HSE06 gives a ruthenium dopant on a zirconium site (RuZr) in monoclinic zirconium oxide (space group P2$_1$/c) (charge +1, spin 3/2, about C1 symmetry, nucleus: Zr with 7 O at 2.04 to 2.25 Å, 3.2 Å from the atom with the most spin) (remark: hardly checked against measurements for such a metal; the isotropic part is numerically unsure by about 3 MHz; the isotropic part lacks core polarization) a ⁹¹Zr isotropic hyperfine coupling constant of -7.08 MHz.